Calculated properties

* dissociative electron attachment to gas-phase SiCl2(OH) yielding SiCl(OH)⁻ + Cl: CCSD(T)//ωB97X-D3(BJ) (remark: not checked against measurements) thermochemical threshold at 0 K 2.24 eV
* α-alumina (R-3c, rhombohedral), Si_O, defect charge +4, off-center Si resembling an interstitial next to a vacancy, scattering by free carriers excluded, 1e20 defects per cm³: r²SCAN + T-matrix and Boltzmann transport (remark: this method missed its lab check on dopants that give free carriers; the defect's scattering is probably a little low) mode-averaged phonon-defect scattering rate at ν = 2 THz 3.6 ns⁻¹, mode-averaged phonon-defect scattering rate at ν = 3 THz 24 ns⁻¹, mode-averaged phonon-defect scattering rate at ν = 4 THz 250 ns⁻¹, mode-averaged phonon-defect scattering rate at ν = 6 THz 330 ns⁻¹, mode-averaged phonon-defect scattering rate at ν = 8 THz 300 ns⁻¹, mode-averaged phonon-defect scattering rate at ν = 12 THz 280 ns⁻¹
* wurtzite AlN (P63mc), C on N's site next to a vacancy of N, charge +3, spin 1/2, about Cs symmetry, nucleus: Al with 3 N at 1.87 to 1.88 Å and 1 C at 2.08 Å, 2.08 Å from the atom with the most spin, mean of 2 alike: r²SCAN on HSE06 geometries ²⁷Al nuclear quadrupole coupling constant (NQCC) 8.58 MHz, spin-up minus spin-down electron count in the atom's Voronoi cell 0.051 electrons
* gaseous HfCl(NH2)⁻, doublet, anion of: amidochlorohafnium: ωB97X-D3(BJ) internuclear separation R(Hf–Cl) 2.452 Å, internuclear separation R(Hf–N) 2.069 Å, chlorine–hafnium–nitrogen angle 158 °
* surface reaction TiI4* + SiH3* ⟶ TiI3* + SiH3I* on the Si-terminated C54-TiSi2(111) slab: harmonic transition-state theory on r²SCAN+rVV10//rev-vdW-DF2 (remark: the same calculation in rev-vdW-DF2 missed its lab check on barriers) log₁₀(k_1/s⁻¹), forward step, per site with θ = 1 for each adsorbed reactant, T = 200 °C 8.0, log₁₀(k_1/s⁻¹), forward step, per site with θ = 1 for each adsorbed reactant, T = 300 °C 8.7, log₁₀(k_1/s⁻¹), forward step, per site with θ = 1 for each adsorbed reactant, T = 400 °C 9.2
* a-InGaZnO4 model prepared by cooling at 270 K/ps, Zn atom (bonded to 4 O; 3.58 Å from the defect) at an O vacancy (charge 0; the missing O was bonded to 1 In and 2 Zn; nearest metals Zn at 1.7 Å, Zn at 1.7 Å, In at 2.5 Å, Ga at 3.6 Å and Zn at 3.6 Å): HSE06 on r²SCAN geometries (remark: such values missed their lab check; a learned potential made the glass) ⁶⁷Zn quadrupole coupling constant (C_Q) 24.4 MHz
* niobium trialuminide (I4/mmm, tetragonal), bound F–vacancy pair, with the vacancy on the Al site,, energetically most favorable Al site, F adjacent to 1 Al and 2 Nb, including the cost of creating the vacancy, HF as F source with H2 as by-product, elemental Al reference: PBEsol on rescaled r²SCAN geometries (remark: not checked against measurements) solution energy E_sol excluding zero-point energy 3.06 eV, energy of solution corrected for zero-point vibrations using r2SCAN frequencies 3.00 eV
* the reaction Cu(iPr-amd)* + H* → Cu* + HiPr-amd* on Cu(111), HiPr-amd: N,N'-diisopropylacetamidine, iPr-amd: N,N'-diisopropylacetamidinate: rev-vdW-DF2 (remark: the saddle is only one stage's, and another may be higher; DFT didn't follow the whole path) Cu–N distance in the transition state, breaking bond 1.99 Å, d_TS(N-H), forming bond 1.62 Å, abs(ν_imag) at the TS, rigid slab 1050 cm-1, net atomic Bader charges summed over the adsorbate in the transition state -0.11 e, ZPE difference between transition state and initial state -0.07 eV
* Si at the (11-22)[1-100] symmetric tilt grain boundary in hcp Ru, one solute atom per 0.95 nm²: r²SCAN (remark: this method missed its lab check) segregation energy at the most stable site, relative to a substitutional site in bulk Ru (negative = favorable segregation) -0.33 eV
* Si(001)/SiO2/Hf0.5Zr0.5O2 stack, Hf atom (bonded to 5 O at 1.89 to 2.17 Å; 2.8 Å into the amorphous Hf0.5Zr0.5O2 from the SiO2/Hf0.5Zr0.5O2 interface nearest the channel's lower face) in a stack: HSE06 ΔSCF (remark: atoms' shifts narrowly missed their lab check; one small model of the interface; a final state kept from drawing electrons into an empty level; the frozen core made Hf's shifts 21% too large in test molecules) Hf 4f CLS vs. mean BE inside a-Hf0.5Zr0.5O2 0.03 eV
* a 6-atom Cu cluster on bare hexagonal La2O3(0001), lowest form found, unreacted with the surface: rev-vdW-DF2 (remark: the same calculation in r2SCAN+rVV10 missed its lab check) average adatom–adatom binding energy per atom of the cluster, isolated-adatom reference (positive = attractive) 1.38 eV, detachment energy of one atom to an isolated adatom 2.11 eV, formation energy per atom with respect to bulk metal 1.14 eV, binding energy per atom relative to free atoms (positive = bound) 2.46 eV, fragmentation energy into adsorbed clusters of 4 and 2 atoms 1.85 eV, fragmentation energy into adsorbed clusters of 3 and 3 atoms 2.49 eV
* 4H-SiC (P63mc), W on C's site, on the 2b site with 4 Si neighbours at a mean 1.88 Å: HSE06 (remark: spin-orbit coupling matters here, and is left out; less sure for a partly filled d or f shell; the host's gap may be too narrow) triple donor level (3+/2+) above E_v 0.62 eV, triple donor level (3+/2+) below E_c 2.52 eV, double donor level (2+/1+) above E_v 1.25 eV, double donor level (2+/1+) below E_c 1.89 eV, donor level (1+/0) above E_v 1.75 eV, donor level (1+/0) below E_c 1.39 eV; vs measured: SiC (4H, P63mc): defect level below the conduction band 1.45 eV (for W, deep donor (+/0), approximate optical photoionization threshold, photo-induced absorption threshold)